Calculated properties

1. Zr-Ta-Zn compound ZrTaZn4 [F-43m]: r²SCAN+rVV10 theoretical band gap 0.0 eV
2. Br2S2Zr [C2/m]: HSE12s+SOC theoretical band gap 2.4 eV
3. hafnium zirconium nitride (HfZrN2) [Pmma]: mBEEF theoretical band gap 0.0 eV
4. Au4Rb4SSe2Te [Imm2], at 4 GPa: HSE06 theoretical band gap 2.5 eV
5. SSe3TeZn5 [Cm], +1% isotropic strain within the (001) plane: PBEsol theoretical band gap 1.0 eV
6. strontium nickel fluoride (SrNiF6) [R-3m], at 4 GPa: HSE06 theoretical band gap 4.1 eV
7. tin tungsten molybdenum sulfide (SnWMoS6) [Cm], ε = +2% along [010], all other strain components zero: HSE06+D3(BJ) theoretical band gap 0.9 eV
8. CdS3Te2Zn4 [R3m]: HSE12s theoretical band gap 1.3 eV
9. RbMgTlF4 [I4mm], +2.4% biaxial strain in the (001) plane, other dimensions held: HSE06 theoretical band gap 5.5 eV
10. Al3Cu3S5Se [P31m]: HSE06 theoretical band gap 0.6 eV
11. Ba-Mg-Pd-Cd compound BaMgPdCd [R3m]: HSE06 theoretical band gap 0.0 eV
12. In2MgSSeTe2 [P1]: r2SCAN theoretical band gap 1.6 eV
13. Mo-Pt-Rh compound Mo6PtRh [Pm-3]: PBEsol theoretical band gap 0.0 eV
14. indium gallium aluminum antimonide (InGaAlSb3) [Cmc21]: PBE0 theoretical band gap 1.5 eV
15. Mo2GeSi3 [P4mm]: HSE06 theoretical band gap 0.0 eV
16. calcium bismuth oxide (CaBi2O4) [C2/m]: DD-r²SCANH theoretical band gap 3.6 eV
17. Rb3BAs2 [C2/c]: r2SCAN theoretical band gap 1.8 eV
18. chromium telluride (Cr5Te) [Cmmm], at 8 GPa: HSE06 theoretical band gap 0.0 eV
19. molybdenum fluoride (MoF3) [R-3c]: BLYP (remark: not the ground state) theoretical band gap 0.9 eV
20. In2Al2PAs3 [R3m]: HSE06 theoretical band gap 1.3 eV
21. BiMoSb [I4/mmm], at 4 GPa: HSE06+D3(BJ) theoretical band gap 0.0 eV
22. Hf-Pt-Zn compound HfPtZn [P21/m]: LDA theoretical band gap 0.0 eV
23. Cl4SeW [P-1], lattice fixed to that of WSCl4: LDA theoretical band gap 1.3 eV
24. ThCr2Si2-type GdIr2Si2, +2% isotropic strain within the (001) plane: HSEsol theoretical band gap 0.0 eV